Simulation summary

clean (100)-oriented TiN surface, surface N atom (bonded to 5 Ti, and to Si of the adsorbate; 0.3 Å above the adsorbate-free surface's top heavy atom) beside intact adsorbed SiCl4, coverage 0.86 per nm²
functional: r2SCAN ΔSCF on r2SCAN+rVV10 geometries
remark: its lab check passed, but had no case like this; at best metastable, as a reacted form is lower
core-level N 1s binding energy (from the Fermi level, calibrated to one measured line): 397.65 eV
core-level N 1s binding-energy shift (relative to the substrate's own line): 0.44 eV
initial-state part of the N 1s shift (relative to the substrate's own line): 0.10 eV
final-state (screening) part of the N 1s shift (relative to the substrate's own line): 0.34 eV